Simulation summary

compound & space group & theory & result \\
\hline
Na$_{3}$Cu$_{2}$IrO$_{6}$ & No. 12 & DFT (r2SCAN) & magnitude of m$_{s}$(Cu) with SOC 0.83 μB; magnitude of m$_{s}$(Ir) with SOC 0.45 μB; magnitude of m$_{s}$(O) with SOC 0.26 μB \\
C20H22N2O & P1 & r2SCAN+rVV10 shifted to the HSE06 gap & photon energy at which the direct absorption coefficient reaches 1 μm⁻¹ 4.32 eV; calculated E$_{onset}$ − E$_{g}$ 0.01 eV; photon energy at which the direct absorption coefficient reaches 10 μm⁻¹ 4.51 eV; direct contribution to the absorption coefficient at 589 nm 0.00 per μm; limiting efficiency of a 0.5-micrometre-thick solar cell based on the direct absorption spectrum 0.0 % \\
HfZrP$_{2}$ & No. 164 & DFT (r2SCAN) & resistivity–mean free path product along the worst axis 40.9 ×10⁻¹⁶ Ω m² \\
TlCoScCl$_{6}$ & No. 5 & r2SCAN+U+rVV10 & per-atom electron population of the occupied Tl(6s) states 2.0; band center ε_6s − E$_{VBM}$ of occupied Tl states -2.72 eV; per-atom electron population of the occupied Tl(6p) states 0.7; per-atom electron population of the occupied Co(3d) states 7.2; band center ε_3d − E$_{VBM}$ of occupied Co states -3.08 eV; per-atom electron population of the occupied Sc(3d) states 1.5 \\
MnNi$_{5}$Ga$_{2}$ & No. 139 & DFT (r2SCAN) & shear modulus μ 75.4 GPa; tensile modulus 198 GPa; Poisson's coefficient ν 0.31; D$_{calc}$ 8.74 g cm⁻³; bulk modulus (K) 177 GPa; A$_{U}$ 2.1 \\
YWN$_{3}$ & No. 15 & hybrid DFT (HSE06) & calculated bandgap 3.39 eV \\
Na$_{3}$Li$_{3}$CoBr$_{8}$ & No. 166 & r2SCAN+U+rVV10 shifted to the HSE06 gap & photon energy at which the direct absorption coefficient reaches 1 μm⁻¹ 4.27 eV; calculated E$_{onset}$ − E$_{g}$ 0.37 eV; photon energy at which the direct absorption coefficient reaches 10 μm⁻¹ 4.83 eV; direct contribution to the absorption coefficient at 589 nm 0.00 per μm; limiting efficiency of a 0.5-micrometre-thick solar cell based on the direct absorption spectrum 0.0 % \\
GdTmCu$_{2}$O$_{4}$ & No. 164 & DFT (r2SCAN) & hole effective mass m$_{h}$* in the (001) plane 2.7 m₀; c-axis hole effective mass 14 m₀ \\
silver orthogermanate (Ag$_{4}$GeO$_{4}$) & No. 2 & DFT (r2SCAN) & valence-band hole effective mass at an angle of 6° to c 1.6 m₀; hole effective mass at 11° from the normal to the ac plane 4.0 m₀ \\
Sr3In2Cl8 & C2/m & r2SCAN+rVV10 & m$_{h}$* (4° from a*) 2.0 m₀; b-axis hole effective mass 4.0 m₀; valence-band hole effective mass at an angle of 4° to c 4.0 m₀ \\
Co(O$_{2}$)F$_{2}$ & No. 13 & r2SCAN+U+rVV10 & Pugh's ductility index (B/G) 2.15; longitudinal elastic wave velocity (v$_{l}$) 3.60 km s⁻¹; shear-wave speed c$_{s}$ 1.93 km s⁻¹; average sound speed v$_{avg}$ 2.15 km s⁻¹; Debye temperature 269 K; minimum lattice thermal conductivity 0.73 W/(m K) \\
TiVGaN & No. 164 & DFT (r2SCAN) & wavelength at the reflectance minimum 470 nm; reflectance at the dip 48 % \\
NaTl$_{2}$CaBr$_{5}$ & No. 36 & r2SCAN+rVV10 & Ca quadrupolar coupling magnitude 0.878 MHz; highest zero-field quadrupole resonance frequency of the Ca nuclei 0.185 MHz \\
LiTlThCl6 & P-31c & r2SCAN + SOC & spin splitting of the valence band 0.00 meV; VB spin-splitting coefficient α 0.00 eV Å; conduction band spin-splitting energy 0.00 meV; spin-splitting coefficient α$_{CB}$ 0.00 eV Å \\
In$_{7}$GaBi$_{2}$ & No. 15 & r2SCAN+rVV10 & resistivity–mean free path product along the worst axis 23.2 ×10⁻¹⁶ Ω m² \\
TiAu & P4/mmm & DFT (r2SCAN) & color coordinate L* 76; a* (CIELAB colour) -3; CIELAB b* 4; C* value in CIELAB color space 4 \\